Simulation summary

thermal ALD of W on W(110) from WO2Cl2, then SiH(CH3)3, doses: 10 Pa for 2 s then 100 Pa for 10 s, with 5 s purges by a mean-field microkinetic model on r²SCAN+rVV10//rev-vdW-DF2 (worse than guessing on published processes) (remark: this model missed its lab check; some by-products' volatility is assumed; saturation is unsure, as dense layers rebuild the surface; no growth of W, with solid C favoured; that may be false, as this functional puts deposition too far uphill) -> net W gain per ALD cycle at a substrate temperature of 100 °C 0.00 atoms/nm², net W gain per ALD cycle at a substrate temperature of 200 °C 0.00 atoms/nm², net W gain per ALD cycle at a substrate temperature of 300 °C 0.00 atoms/nm²